{"formula": "thermal ALD of NbSi2 on Si-terminated NbSi2(10-12) from NbH3Cp2, then SiHCl3, then H2", "case": "doses: 10 Pa for 2 s then 100 Pa for 10 s then 100 Pa for 10 s, with 5 s purges", "xc": "a mean-field microkinetic model on optB88-vdW//rev-vdW-DF2 (worse than guessing on published processes)", "remark": "this model missed its lab check; the model has no sink for the precursor's carbon, so any that stays limits growth; saturation is unsure, as dense layers rebuild the surface; no growth of NbSi2, with solid SiC favoured; that may be false, as this functional puts deposition too far uphill", "net Nb growth per cycle (100 °C) [atoms/nm²]": 0.00, "net Si growth per cycle (100 °C) [atoms/nm²]": 0.00}